We ran r2SCAN meta-GGA on a nearest-neighbor Li$_{i}$–Y$_{Hf}$ pair in monoclinic hafnium oxide (space group P2$_{1}$/c) (remark: some electrons of Y_Hf–Li_i(-2) may be the host's own) and found that its metastable (-1/-2) thermodynamic transition level above the valence band edge is 4.83 eV.